r2SCANh predicts that RaTiO3 [No. 28] has a cell volume per atom of 16.4 Å³/atom.
DFT (PBE) predicts that caesium tetrachlorogallate [No. 121] has a formation energy of -1.58 eV per atom.